formula; system; theory; remark; result
excess Ir atom in non-crystalline W39Si23N38; seeded in the largest open-volume sites and relaxed, site-averaged; PBEsol on r²SCAN geometries; "the same calculation in r2SCAN missed its lab check; a learned potential made the glass; the glass settled further at some sites; single hops understate the barrier to diffusion"; "barrier of the easiest single hop 1.66 eV; solution energy at the easiest hop's saddle (against bulk Ir) 1.85 eV"
excess Mo atom in non-crystalline Ta2N; seeded in the largest open-volume sites and relaxed, site-averaged; RPBE on r²SCAN geometries; "the same calculation in r2SCAN missed its lab check; a learned potential made the glass; other atoms move most in some hops; some hops don't start from their lowest state; single hops understate the barrier to diffusion"; "barrier of the easiest single hop 1.39 eV; solution energy at the easiest hop's saddle (against bulk Mo) 2.01 eV"
excess Mo atom in non-crystalline TaN; seeded in the largest open-volume sites and relaxed, site-averaged; PBEsol on r²SCAN geometries; "the same calculation in r2SCAN missed its lab check; a learned potential made the glass; the glass settled further at some sites; single hops understate the barrier to diffusion"; "barrier of the easiest single hop 1.92 eV; solution energy at the easiest hop's saddle (against bulk Mo) 2.43 eV"
excess Sn atom in non-crystalline TiN; seeded in the largest open-volume sites and relaxed, site-averaged; PBEsol on r²SCAN geometries; "the same calculation in r2SCAN missed its lab check; a learned potential made the glass; the glass settled further at some sites; single hops understate the barrier to diffusion"; "barrier of the easiest single hop 2.15 eV; solution energy at the easiest hop's saddle (against bulk Sn) 3.17 eV"
an extra Hf atom in amorphous Ta2N; relaxed from the largest voids, mean over sites; r2SCAN meta-GGA; "this method missed its lab check; a learned potential made the glass; other atoms move most in some hops; the glass settled further at some sites; single hops understate the barrier to diffusion"; "barrier of the easiest single hop 2.46 eV; solution energy at the easiest hop's saddle (against bulk Hf) 1.85 eV"
excess Mg atom in non-crystalline Ti42Si8N50; seeded in the largest open-volume sites and relaxed, site-averaged; PBEsol on r²SCAN geometries; "the same calculation in r2SCAN missed its lab check; a learned potential made the glass; single hops understate the barrier to diffusion"; "barrier of the easiest single hop 1.41 eV; solution energy at the easiest hop's saddle (against bulk Mg) 0.64 eV"
excess Ir atom in non-crystalline TiN; seeded in the largest open-volume sites and relaxed, site-averaged; r2SCAN meta-GGA; "this method missed its lab check; a learned potential made the glass; single hops understate the barrier to diffusion"; "barrier of the easiest single hop 2.31 eV; solution energy at the easiest hop's saddle (against bulk Ir) 3.20 eV"
excess Mo atom in non-crystalline Cu50Zr50; seeded in the largest open-volume sites and relaxed, site-averaged; PBEsol on r²SCAN geometries; "the same calculation in r2SCAN missed its lab check; a learned potential made the glass; single hops understate the barrier to diffusion"; barrier of the easiest single hop 0.99 eV